At the LDA level, Au2GeIn3Mg3 (#8) (remark: doubtful: it includes the strain energy of another functional's geometry) shows an energy relative to the composition-weighted average of Mg3Au2Ge4 and Mg3Au2In4 in their C2/m forms of 11.62 meV per atom.
According to MS1, Au2Ge2In2Mg3 (#8) (remark: doubtful: it includes the strain energy of another functional's geometry) has an energy relative to the composition-weighted average of Mg3Au2Ge4 and Mg3Au2In4 in their C2/m forms of 12.08 meV per atom.